Computed values

## a single S adatom on bare InAs(110)
r²SCAN+rVV10 results
shortest interatomic distance to As at the equilibrium adsorption site (lowest in energy): 2.29 Å
perpendicular height over the clean surface's highest atom, in the most favorable site: 0.82 Å
Bader charge at the most stable site: -0.75 e
unsigned Hirshfeld spin moment of the adatom in its ground-state adsorption site: 0.00 μB